DFT results

Q: What does SevenNet-0 (machine-learned potential) give for a 2D sheet of SnS?
A: The lowest optical phonon at the zone centre (negative if imaginary) is 45.26 cm⁻¹.

Task: estimate the DFT (PBEsol) result for wurtzite CdO (space group P63mc).
Answer: elastic constant C44 17.86 GPa, Poisson's ratio (Hill average) 0.425, longitudinal speed of sound in a polycrystal 4.360 km/s, transverse speed of sound in a polycrystal 1.577 km/s and elastic Debye temperature 210.3 K
Experiment gives CdO (Fm-3m) a Debye temperature of 450 K.